{"formula": "aqueous conversion of [Y(C2H4O7P2)(H2O)4]⁻ (capped trigonal prismatic, singlet, ligand bound by 3 phosphoryl O, protonated at alcohol O) to [Y(C2H5O7P2)(OH)(H2O)4]⁻ (dodecahedral, singlet, ligand bound by 3 phosphoryl O, protonated at alcohol O and phosphoryl O)", "case": "balanced by liquid water; ligand, in any protonation state: 1-hydroxyethane-1,1-diphosphonate", "xc": "PBE0-D3(BJ)/SMD//B3LYP-D4 with no outer waters", "remark": "not checked against measurements", "standard Gibbs energy change at 25 °C [kJ/mol]": 26.1}
{"formula": "In-Ga-O in the amorphous phase (In:Ga at. ratio 1:1)", "case": "O atom (bonded to 2 In and 1 Ga; 2.54 Å from the defect) at an O vacancy (charge +2; the missing O was bonded to 3 In; nearest metals In at 2.7 Å, In at 2.7 Å, Ga at 2.8 Å, In at 2.9 Å and In at 3.2 Å)", "xc": "r²SCAN", "remark": "not checked against measurements; a learned potential made the glass; without the cell's charged background, about 0.2 eV higher per unit of positive charge; with the core hole its sign may differ", "initial-state O 1s binding-energy shift (relative to its element's mean in the defect-free film) [eV]": -0.23, "initial-state O 1s binding-energy shift (relative to the same atom without the defect) [eV]": 0.05}
{"formula": "(101) surface of α-cristobalite SiO2 with a single-silanol density of 4.9 nm⁻²", "case": "adsorbed product of the step O-SiHMe2* + O3 → O-SiMe2(OOOH)* (earlier: SiH2Me2 binds at O-H and loses H as H2), θ = 0.61 nm⁻²", "xc": "r²SCAN on r²SCAN+rVV10 geometries", "remark": "the product may have lower forms", "shift of the vacuum level by the adsorbate (relative to the adsorbate-free surface) [eV]": 0.07}
{"formula": "Si3H8_ad + F_ad → SiH3SiH2SiH2_ad + HF_ad on HfSi(210) (Si-terminated, b < c < a)", "xc": "RPBE//rev-vdW-DF2", "remark": "an adsorbate has partly split; the barrier may be too low, as DFT didn't follow the whole path", "activation barrier from the separately adsorbed reactants [eV]": 1.79}